DFT results

Within PET-OMat-S (machine-learned potential), BaEu3Zn2 [P4mm, #99] is found to have a lowest optical phonon at the zone centre (negative if imaginary) of 31.99 cm⁻¹.

Ba4B2O6BrCl [P3m1] was studied in hybrid DFT (HSE06), where its formation energy equals -2.87 eV/atom.